First-principles data

ZnCo2Fe [Fm-3m, #225] by BEEF-vdW → elastic tensor component C12 148.3 GPa, elastic tensor component C44 131.8 GPa, maximum site-projected spin moment 2.667 μ_B, νH 0.320
Ga2NiRh3 [P-3m1, #164] by MACE-MPA-0 (machine-learned potential) → E_f -0.50 eV/atom